DFT results

| crystal | symmetry | system | theory | remark | result |
|---|---|---|---|---|---|
| LiB₃C₃ | Amm2, orthorhombic | substitutional chlorine on the carbon site (next to 2 B and 1 C), 1 in 12 | PBE+D3(BJ) | - | density of states within about 0.4 eV of the Fermi level 0.248 states/eV per atom |
| HfTa₂C₃ | P3̄m1, trigonal | neutral vacancy on the tantalum sublattice (site 2 of 3), 48-atom cell | MS2 | - | density of states within about 0.4 eV of the Fermi level 0.258 states/eV per atom |
| bcc Ta | - | titanium substitutional, 1 in 32 | DFT-PBE | - | density of states within about 0.4 eV of the Fermi level 1.347 states/eV per atom |
| SrAu₅ | P6/mmm, hexagonal | - | DFT-PBEsol | - | density of states within about 0.4 eV of the Fermi level 0.358 states/eV per atom |
| Hf2CN | R-3m | - | DFT (LDA) | - | density of states within about 0.4 eV of the Fermi level 0.235 states/eV per atom |
| Cu₂TlTe₂ | I4/mmm, tetragonal | - | DFT-PBEsol | - | density of states within about 0.4 eV of the Fermi level 0.350 states/eV per atom |
| W₇Mo | C2/m, monoclinic | neutral interstitial hydrogen, 32-atom cell | DFT-r2SCAN | - | density of states within about 0.4 eV of the Fermi level 0.445 states/eV per atom |
| VCo₄Ni₃Si₄ | Pm, monoclinic | - | DFT-PBE | - | density of states within about 0.4 eV of the Fermi level 0.812 states/eV per atom |
| WN | P6₃/mmc, hexagonal | - | WC | - | density of states within about 0.4 eV of the Fermi level 0.332 states/eV per atom |
| Heusler NbRu₂Al | - | substitutional lead on the aluminum site, 1 in 8 | optB88-vdW | - | density of states within about 0.4 eV of the Fermi level 0.353 states/eV per atom |
| Ru₂CoNiAl₄ | R3̄m, rhombohedral | - | rSCAN | doubtful | density of states within about 0.4 eV of the Fermi level 0.203 states/eV per atom |
| Mg₄CoNi | C222, orthorhombic | - | RPBE | - | density of states within about 0.4 eV of the Fermi level 0.710 states/eV per atom; spin polarisation near the Fermi level -35.85 %; largest spin moment on one atom 0.980 μB |